amorphous SiO2 surface with 1.4 free OH/nm², etch step (*O)3Si(OH) + HF(g) → (*O)2SiF(OH) + *OH (HF breaking the Si-O back bond), Si center with Si-O distances of 1.62, 1.63, 1.65 and 1.66 Å before reaction, 1.66 Å bond cleaved, 1.45 nm² simulation cell; HSE06-D3(BJ)//r2SCAN+rVV10 with a CCSD(T) cluster correction (remark: r2SCAN+rVV10 missed its lab check on barriers; one patch of a glass that a learned potential made; one site of one small amorphous model; the surface is metastable, as it has a lower form); activation energy E_a with respect to the adsorbed reactant state: 0.91 eV; saddle-point energy relative to the separated-reactant asymptote: 0.56 eV; reverse barrier: 2.49 eV